With rev-vdW-DF2, we obtain for a neutral Nb vacancy in VNbGe2Sb2 (space group P4mm) (24-atom cell, from the pure elements) (remark: doubtful: it includes the strain energy of another functional's geometry) a defect formation enthalpy ΔH_f of 1.9 eV.
Calculations on a neutral La vacancy in Al4NiLaGe2 (space group R-3m) (32-atom cell, from the pure elements) with rev-vdW-DF2 (remark: doubtful: it includes the strain energy of another functional's geometry) yield a defect formation enthalpy ΔH_f of 3.9 eV.
With DFT-PBEsol, we obtain for a neutral Y vacancy (11-fold site) in Y6GaBi2 (space group P-62m) (27-atom cell, from the pure elements) a defect formation enthalpy ΔH_f of 1.9 eV.
With DFT-PBEsol, we obtain for a neutral Sr vacancy (site 2 of 2) in SnCaSr2Te4 (space group P2/m) (32-atom cell, from the pure elements) a defect formation enthalpy ΔH_f of 5.3 eV.
Calculations on a neutral Te vacancy (site 3 of 4) in Zn2Cd3SeTe4 (space group R3m) (40-atom cell, from the pure elements) with DFT (r2SCAN) yield a defect formation enthalpy ΔH_f of 3.1 eV.
With SevenNet-0 (machine-learned potential), we obtain for a neutral Al vacancy in AlInO2 (space group R-3m) (28-atom cell, from the pure elements) a defect formation enthalpy ΔH_f of 7.9 eV.
Calculations on a neutral N vacancy (site 4 of 4) in W4TiCN4 (space group Amm2) (50-atom cell, from the pure elements) with DFT-PBEsol yield a defect formation enthalpy ΔH_f of 3.8 eV.
Calculations on a neutral Ni vacancy in Al2CuNiRu2 (space group P4mm) (24-atom cell, from the pure elements) with BEEF-vdW (remark: doubtful: it includes the strain energy of another functional's geometry) yield a defect formation enthalpy ΔH_f of 1.1 eV.
With DFT (r2SCAN), we obtain for a neutral Pd-on-Ag antisite defect in Ga2AgPd2Sc (space group P-3m1) (36-atom cell, from the pure elements) a defect formation enthalpy ΔH_f of -1.1 eV.
Calculations on a neutral Au vacancy in AuPt2Mg3 (space group P4/mmm) (54-atom cell, from the pure elements) with PET-OMat-S (machine-learned potential) yield a defect formation enthalpy ΔH_f of 1.2 eV.
Calculations on a neutral Nb vacancy (next to 6 Mo, 6 Nb and 2 W) in Mo5W2Nb5 (space group C2/m) (36-atom cell, from the pure elements) with DFT (r2SCAN) yield a defect formation enthalpy ΔH_f of 4.1 eV.
Calculations on a neutral H interstitial defect in Sn2In7Ag3 (space group P3m1) (36-atom cell, from the pure elements) with N12 (remark: doubtful: it includes the strain energy of another functional's geometry) yield a defect formation enthalpy ΔH_f of 1.1 eV.
With DFT (LDA), we obtain for a neutral Rb vacancy in Na2RbCsSe2 (space group P4mm) (24-atom cell, from the pure elements) (remark: doubtful: it includes the strain energy of another functional's geometry) a defect formation enthalpy ΔH_f of 2.9 eV.
Calculations on a neutral Sn-on-Au antisite (next to 1 Au, 1 In and 6 Sn) in PdAu3In3Sn3 (space group P3m1) (30-atom cell, from the pure elements) with MS0 (remark: doubtful: it includes the strain energy of another functional's geometry) yield a defect formation enthalpy ΔH_f of 0.9 eV.
Calculations on a neutral native Rb interstitial in PtRb3H5 (space group P4/mbm) (36-atom cell, from the pure elements) with vdW-DF-cx (remark: doubtful: it includes the strain energy of another functional's geometry) yield a defect formation enthalpy ΔH_f of 1.5 eV.
With PBEsol+D3(BJ), we obtain for a neutral Sb-on-As antisite defect (site 3 of 4) in Al3As2Sb (space group Pm) (48-atom cell, from the pure elements) (remark: doubtful: it includes the strain energy of another functional's geometry) a defect formation enthalpy ΔH_f of 0.5 eV.
With DFT (r2SCAN), we obtain for a neutral Pd vacancy (next to 8 Pt and 4 Ru) in RuPt4Pd3 (space group I4/mmm) (32-atom cell, from the pure elements) a defect formation enthalpy ΔH_f of 0.8 eV.
Calculations on a neutral As vacancy (site 3 of 6) in Al4GaInAs6 (space group P3m1) (48-atom cell, from the pure elements) with DFT (LDA) (remark: doubtful: it includes the strain energy of another functional's geometry) yield a defect formation enthalpy ΔH_f of 3.9 eV.
With r²SCAN+SOC, we obtain for a neutral vanadium vacancy (site 5 of 5) in IrMoV14 (space group P4/mmm) (32-atom cell, from the pure elements) (remark: doubtful: it includes the strain energy of another functional's geometry) a defect formation enthalpy ΔH_f of 3.0 eV.
With hybrid DFT (HSE06), we obtain for a neutral Zn-on-Au antisite (4-fold site) in Ba2Au3Zn4Sn (space group C222) (30-atom cell, from the pure elements) (remark: doubtful: it includes the strain energy of another functional's geometry) a defect formation enthalpy ΔH_f of 0.5 eV.
With MACE-MPA-0 (machine-learned potential), we obtain for a neutral native Cl interstitial in SnClBr (space group Pnma) (24-atom cell, from the pure elements) (remark: doubtful: it includes the strain energy of another functional's geometry) a defect formation enthalpy ΔH_f of 0.8 eV.
With DFT (r2SCAN), we obtain for a neutral H interstitial in SrTcO3 (space group Imma) (30-atom cell, from the pure elements) a defect formation enthalpy ΔH_f of 1.2 eV.
Calculations on a neutral Nb-on-vanadium antisite defect in VNb2HfN4 (space group P3m1) (32-atom cell, from the pure elements) with DFT (LDA) (remark: doubtful: it includes the strain energy of another functional's geometry) yield a defect formation enthalpy ΔH_f of -0.9 eV.
Calculations on a neutral Ru vacancy (next to 6 Hf and 2 Zr) in Ru4ZrHf3 (space group Pmmm) (32-atom cell, from the pure elements) with PET-OMat-S (machine-learned potential) yield a defect formation enthalpy ΔH_f of 2.5 eV.
Calculations on a neutral Sr vacancy (9-fold site) in Sr3Pd2As3 (space group P21/m) (32-atom cell, from the pure elements) with optB88-vdW (remark: doubtful: it includes the strain energy of another functional's geometry) yield a defect formation enthalpy ΔH_f of 3.5 eV.
With DFT (r2SCAN), we obtain for a neutral Cu-on-Al antisite defect in AlCu2Pt2 (space group R-3m) (35-atom cell, from the pure elements) a defect formation enthalpy ΔH_f of 0.0 eV.
Calculations on a neutral Au-on-Pd antisite defect in AuPd3P8 (space group R-3) (24-atom cell, from the pure elements) with DFT-PBEsol yield a defect formation enthalpy ΔH_f of 1.5 eV.
Calculations on a neutral native K interstitial in CaKAs (space group P4/nmm) (24-atom cell, from the pure elements) with DFT-PBEsol yield a defect formation enthalpy ΔH_f of 1.2 eV.
With r²SCAN+rVV10, we obtain for a neutral Cr-on-As antisite defect in CrCuBaAs2 (space group I-4m2) (25-atom cell, from the pure elements) (remark: doubtful: it includes the strain energy of another functional's geometry) a defect formation enthalpy ΔH_f of 4.1 eV.
With DFT (r2SCAN), we obtain for a neutral Sb vacancy (site 2 of 4) in SnGeSb4Te8 (space group Pm) (28-atom cell, from the pure elements) (remark: doubtful: it includes the strain energy of another functional's geometry) a defect formation enthalpy ΔH_f of 0.2 eV.
Calculations on a neutral Zr-on-Ti antisite defect in Al3TiZr2 (space group P6_3/mmc) (36-atom cell, from the pure elements) with DFT (r2SCAN) yield a defect formation enthalpy ΔH_f of 0.6 eV.
With SevenNet-0 (machine-learned potential), we obtain for a neutral H interstitial defect in AgGeAsO5 (space group C2/c) (32-atom cell, from the pure elements) a defect formation enthalpy ΔH_f of -0.3 eV.